First-principles data

[HSE06] AlGa5P4As2 (space group No. 6): formation energy from the elements = -0.52 eV/atom
[SCAN+rVV10] Pd6Pt2Nb (space group No. 12) (remark: doubtful: it includes the strain energy of another functional's geometry): formation energy from the elements = -0.37 eV/atom